DFT results

DD-PBE0 on HSE06 geometries run on monoclinic HfO₂ (space group P2₁/c), pair made of aluminum replacing hafnium and lutetium replacing hafnium, charge -1, spin 1/2, about C1 symmetry, nucleus: Hf with 7 O at 2.02 to 2.30 Å, 2.14 Å from the atom with the most spin (remark: this charge is never the stable one; the isotropic part lacks core polarization) finished: Hf-177 isotropic HFCC = -22.3 MHz, dipolar ¹⁷⁷Hf hyperfine coupling constant T (A∥ = a_iso + 2T) = 0.91 MHz
r2SCAN on HSE06 geometries run on cubic Y2O3 (space group Ia-3), Al on Y's site next to Hf on Y's site, charge 0, spin 1/2, on the Y site with 6 O at a mean 2.28 Å and the Y site with 6 O at a mean 2.28 Å, about C1 symmetry, nucleus: Hf with 6 O at 2.00 to 2.20 Å, part of the defect, 5.19 Å from the atom with the most spin (remark: hardly checked against measurements for such a metal; the isotropic part lacks core polarization) finished: Hf-177 isotropic HFCC = 14.7 MHz, dipolar ¹⁷⁷Hf hyperfine coupling constant T (A∥ = a_iso + 2T) = 0.20 MHz
r2SCAN on HSE06 geometries run on HfZrO4 (space group Pc), F on O's site next to W on Hf's site, polar orthorhombic phase, Hf and Zr in alternate (001) planes, charge +1, spin 1, on the O site with 2 Hf and 1 Zr at a mean 2.11 Å, about C1 symmetry, nucleus: Hf with 7 O at 2.03 to 2.24 Å, 3.42 Å from the atom with the most spin (remark: hardly checked against measurements for such a metal; the isotropic part lacks core polarization) finished: Hf-177 isotropic HFCC = 9.40 MHz, dipolar ¹⁷⁷Hf hyperfine coupling constant T (A∥ = a_iso + 2T) = 0.41 MHz
r2SCAN on HSE06 geometries run on zircon-type HfSiO₄, pair made of fluorine replacing oxygen and a hydrogen interstitial, charge +1, spin 1/2, about C1 symmetry, nucleus: Hf with 8 O at 2.11 to 2.27 Å, 4.11 Å from the atom with the most spin (remark: this charge is never the stable one; the isotropic part lacks core polarization) finished: Hf-177 isotropic HFCC = 8.07 MHz, dipolar ¹⁷⁷Hf hyperfine coupling constant T (A∥ = a_iso + 2T) = 0.83 MHz
r2SCAN on HSE06 geometries run on monoclinic ZrO2 (space group P21/c), Hf on Zr's site next to interstitial O, charge +1, spin 1/2, about C1 symmetry, nucleus: Hf with 8 O at 2.04 to 2.81 Å, part of the defect, 2.81 Å from the atom with the most spin (remark: this charge is never the stable one; the isotropic part lacks core polarization) finished: Hf-177 isotropic HFCC = 5.81 MHz, dipolar ¹⁷⁷Hf hyperfine coupling constant T (A∥ = a_iso + 2T) = 2.19 MHz